First-principles data

## CaYPt₂, film, in (110) orientation,, ~10 Å thick, indexed on the ordered crystal's axes, outermost Ca replaced by Cd
DFT-HSE06 results
computed band-gap energy: 0.00 eV

## La2AsSb, (110) film, about 9 Å thick ({100} on the underlying cubic axes)
DFT-PBEsol results
computed band-gap energy: 0.00 eV

## orthorhombic Hf₃TaNi₂ [Fmm2], (110) facet, 6.6 Å thick
DFT-HSE06 results
computed band-gap energy: 0.00 eV

## tetragonal La₅Ag₃ [P4/mmm], (110) facet, 13.3 Å thick
DFT-HSE06 results
computed band-gap energy: 0.00 eV

## cubic K₂NaRhF₆ [Fm3̄m], (110) facet, 5.9 Å thick
DFT-HSE06 results
computed band-gap energy: 4.35 eV

## tetragonal Sr₂Pd₂Ag [P4/mbm], (100) facet, 18.5 Å thick
DFT (LDA) results
computed band-gap energy: 0.00 eV

## monoclinic Ca₃MgB₁₆ [Pm]
DFT-HSE06 results
computed band-gap energy: 0.28 eV

## monoclinic TaW₂ [C2/m], (100) facet, 9.6 Å thick
DFT-PBEsol results
computed band-gap energy: 0.00 eV

## rhombohedral Zr₂GaC [R3̄m], (112̄0) facet, 9.9 Å thick
DFT-PBEsol results
computed band-gap energy: 0.00 eV

## monoclinic Ni₄Co₃In₃ [P2/m]
PBEsol+DMFT results
computed band-gap energy: 0.00 eV

## Pb7S5Se2 [P-1], (100) surface, 8.2 Å film
DFT-r2SCAN results
computed band-gap energy: 1.41 eV

## orthorhombic WVO₄ [Pbcn], (010) facet, 11.0 Å thick
WC results
remark: not the ground state
computed band-gap energy: 0.00 eV

## BV2 [P-3m1]
SCAN results
computed band-gap energy: 0.00 eV

## VPd₃, film, in (111) orientation,, thickness ≈ 11 Å, Zn substituted for the outermost Pd
optB88-vdW results
computed band-gap energy: 0.00 eV

## rhombohedral HgZn₄STe₄ [R3m]
DFT-PBEsol results
computed band-gap energy: 0.00 eV

## tetragonal Ti₈Ta [I4/mmm], (110) facet, 18.4 Å thick
HSEsol results
computed band-gap energy: 0.00 eV

## rhombohedral Ru₂PtAg [R3m], (112̄0) facet, 5.4 Å thick
DFT-r2SCAN results
computed band-gap energy: 0.00 eV

## cubic BaCaRuAlO₆ [F4̄3m]
r2SCAN+SOC results
remark: not the ground state
computed band-gap energy: 0.51 eV

## Tl₂HSBr, film, in (100) orientation,, ~12 Å thick, indexed on the ordered crystal's axes, outermost Tl replaced by Cs
DFT-HSE06 results
computed band-gap energy: 2.75 eV

## rhombohedral InBiSe₂ [R3m], (112̄0) facet, 6.3 Å thick
HSEsol results
computed band-gap energy: 1.13 eV

## tetragonal Y₃Pd₂ [P4/mbm], (100) facet, 15.4 Å thick
DFT-PBEsol results
computed band-gap energy: 0.00 eV

## AlCu, film, in (010) orientation,, ~8 Å thick, indexed on the ordered crystal's axes, outermost Al replaced by Sn
optB86b-vdW results
computed band-gap energy: 0.00 eV

## monoclinic SnV₂S₆ [C2/m]
rev-vdW-DF2 results
computed band-gap energy: 0.00 eV

## monoclinic Cu₄ZnCdGe₂S₂Se₆ [Cm]
DFT-HSE06 results
computed band-gap energy: 1.08 eV